Calculated properties

Compound, Symmetry, Method, Mean linear thermal expansion at 300 K by a learned potential [10⁻⁶/K], Mean linear thermal expansion from 300 to 1000 K by a learned potential [10⁻⁶/K], Mean Grüneisen parameter at 300 K by a learned potential, Thermal pressure coefficient at 300 K by a learned potential [MPa/K], Thermal expansion along a at 300 K by a learned potential [10⁻⁶/K], Thermal expansion along b at 300 K by a learned potential [10⁻⁶/K]
TaNi2Te2, Pnma, "a learned potential, quasi-harmonic to first order, on a structure that the potential relaxed and DFT didn't", 8.5, 8.8, 0.56, 1.11, 9.0, 8.7